Computed values

Bi₈O₈TeS₃ (No. 12) by DFT-PBEsol -> energy relative to the composition-weighted average of Bi₂O₂S and Bi₂O₂Te in their Pnnm forms 12.65 meV per atom